ordered Sn<sub>0.2</sub>Si<sub>0.8</sub>C [I-4m2, tetragonal], +1.5% (001) biaxial strain by MACE-MPA-0 (machine-learned potential) => energy relative to the unstrained cell 4.744 meV/atom, mean in-plane stress, positive in tension 4.332 GPa
Cd<sub>2</sub>AsI [R-3m, rhombohedral], -2% (10-10) biaxial strain by PET-OMat-S (machine-learned potential) => energy relative to the unstrained cell 3.476 meV/atom, mean in-plane stress, positive in tension -1.085 GPa
SnSi3 [R3m], -1.5% biaxial strain in the (0001) plane by DFT-PBEsol => energy relative to the unstrained cell 5.063 meV/atom, mean in-plane stress, positive in tension -2.375 GPa
Co<sub>9</sub>NbTa<sub>2</sub> [P-3m1, trigonal], uniaxial [11-20] strain of +3% by PET-OMat-S (machine-learned potential) => energy relative to the unstrained cell 9.080 meV/atom, uniaxial stress, positive in tension 7.772 GPa
Cs<sub>4</sub>SeS<sub>4</sub> [P-43m, cubic], +1.5% (111) biaxial strain by PET-MAD-S 1.6 (machine-learned potential) => energy relative to the unstrained cell 1.121 meV/atom, mean in-plane stress, positive in tension 0.328 GPa
LiAg7 [Fm-3m], +1.5% shear strain between [001] and [110] by DFT-PBEsol => energy relative to the unstrained cell 0.690 meV/atom, shear stress 0.876 GPa
Ru<sub>2</sub>Ta<sub>4</sub>C<sub>3</sub>N<sub>3</sub> [P-62m, hexagonal], +3% (10-10) biaxial strain, out-of-plane dimension fixed by DFT-PBE => energy relative to the unstrained cell 42.78 meV/atom, mean in-plane stress, positive in tension 19.33 GPa
rocksalt lithium hydride, +3% [110] uniaxial strain, lateral dimensions fixed by MACE-MPA-0 (machine-learned potential) => energy relative to the unstrained cell 2.091 meV/atom, uniaxial stress, positive in tension 2.687 GPa
ordered Mg<sub>0.75</sub>Zn<sub>0.25</sub>O [Pmm2, orthorhombic], +1.5% (010) biaxial strain, out-of-plane dimension fixed by DFT-PBEsol => energy relative to the unstrained cell 4.410 meV/atom, mean in-plane stress, positive in tension 4.376 GPa
PbSi<sub>5</sub> [C2/m, monoclinic], +3% (010) biaxial strain, out-of-plane dimension fixed by PET-OMat-S (machine-learned potential) => energy relative to the unstrained cell 19.82 meV/atom, mean in-plane stress, positive in tension 4.244 GPa
anatase-type SnO2 [I41/amd], -1.2% biaxial strain in the (001) plane by DFT-r2SCAN => energy relative to the unstrained cell 3.255 meV/atom, mean in-plane stress, positive in tension -3.227 GPa
PtIrMo<sub>4</sub>Nb<sub>2</sub> [Pm, monoclinic], uniaxial [010] strain of +1.6% by PET-OMAD-S (machine-learned potential) => energy relative to the unstrained cell 4.073 meV/atom, uniaxial stress, positive in tension 5.190 GPa
ordered Cd<sub>0.5</sub>Hg<sub>0.5</sub>Se [P3m1, trigonal], +0.5% (0001) biaxial strain by DFT-PBE => energy relative to the unstrained cell 0.332 meV/atom, mean in-plane stress, positive in tension 0.368 GPa
ordered Ta<sub>1.5</sub>Nb<sub>0.5</sub>O<sub>5</sub> [Pm, monoclinic], uniaxial [010] strain of -0.5% by DFT-PBE => energy relative to the unstrained cell 0.759 meV/atom, uniaxial stress, positive in tension -3.068 GPa
3C-silicon carbide, +2% (001) biaxial strain, out-of-plane dimension fixed by DFT-PBE => energy relative to the unstrained cell 12.90 meV/atom, mean in-plane stress, positive in tension 9.502 GPa
ordered Hf<sub>0.75</sub>Zr<sub>0.25</sub>O<sub>2</sub> [Amm2, orthorhombic], uniaxial [010] strain of -1.6% by PET-OMAD-S (machine-learned potential) => energy relative to the unstrained cell 2.210 meV/atom, uniaxial stress, positive in tension -4.071 GPa